First-principles data

* α-cristobalite SiO₂(101) surface with 4.9 single silanol groups per nm², band of the Si-O stretch of OH bonded to Si (mixed with the motion of the slab's own bonds; bend of OH bonded to Hf and Si; 5 modes per cell) at the reacting site after the step O-H* + Hf(OMe)4 → O-Hf(OMe)3* + MeOH, simulation cell of 1.6 nm²: r2SCAN+rVV10 (remark: such values missed their lab check in r2SCAN+rVV10; the product may have lower forms) intensity-weighted average harmonic wavenumber 975 cm⁻¹, harmonic frequency ω of the deuterated analog (D for H) 932 cm⁻¹